Computed values

WC run on Ba2FeNbO6 in P4/mmm, No. 123 (remark: not the ground state; doubtful: it includes the strain energy of another functional's geometry) finished: formation enthalpy = -2.58 eV atom⁻¹
PET-MAD-S 1.6 (machine-learned potential) run on Cd3Mg5S8 in P3m1 finished: formation enthalpy = -1.36 eV atom⁻¹
PBE run on LiAgCl3 in R3c, No. 161 finished: formation enthalpy = -0.93 eV atom⁻¹
MACE-MPA-0 (machine-learned potential) run on Mg3Zn4O7 in Cm, No. 8, Cm ordering, 48% unlike pairs finished: formation enthalpy = -2.08 eV atom⁻¹
r2SCAN run on Bi2RuFeO6 in R3, No. 146 (remark: doubtful: it includes the strain energy of another functional's geometry) finished: formation enthalpy = -1.27 eV atom⁻¹
LDA run on beta-Sn3N4 in P6_3/m, No. 176 (remark: doubtful: it includes the strain energy of another functional's geometry) finished: formation enthalpy = 0.05 eV atom⁻¹
PBE+D3(BJ) run on Al3B5Sb8 in P3m1 finished: formation enthalpy = 0.44 eV atom⁻¹
PBE run on TiTa in R-3m, No. 166 finished: formation enthalpy = 0.14 eV atom⁻¹
revPBE run on LaTi2TaO8 in I-4m2, No. 119 finished: formation enthalpy = -2.99 eV atom⁻¹
SevenNet-l3i5 (machine-learned potential) run on SnCO4 in Cc, No. 9 finished: formation enthalpy = -1.17 eV atom⁻¹
PBE run on FePd2Pt in Pmmm (remark: doubtful: it includes the strain energy of another functional's geometry) finished: formation enthalpy = -0.07 eV atom⁻¹
PBE run on W2VSi6 in C2/m finished: formation enthalpy = -0.37 eV atom⁻¹